DFT results

When Ru2ZnB2 (No. 127) (with the lattice vectors of MgRu2B2) is calculated with HSE, the electronic DOS in a window of about ±0.2 eV centered on the Fermi energy is 0.234 states/eV per atom. When Zr2S2SeTe (P3m1) (+0.5% biaxial strain in the (0001) plane) is calculated with rVV10, the electronic DOS in a window of about ±0.2 eV centered on the Fermi energy is 0.276 states/eV per atom, the strain energy E_s is 0.490 meV atom⁻¹ and the average in-plane stress (tensile positive) is 0.522 GPa.